First-principles data

| crystal | case | functional | remark | ¹⁷O C_Q [MHz] |
|---|---|---|---|---|
| amorphous InGaZnO4 of low density (4.75 g/cm³) | O atom (bonded to 2 In and 2 Zn; 3.92 Å from the defect) at interstitial H (charge -1; as a hydroxyl; nearest metals Zn at 2.5 Å, In at 2.9 Å, Ga at 3.3 Å, Ga at 3.4 Å and Zn at 3.6 Å) | LAK on r²SCAN geometries | such values missed their lab check; a learned potential made the glass; it may ionize in a larger cell; metals trap two of the electrons, and in HSE06 such forms are almost never as stable as charge +1 | -2.53 |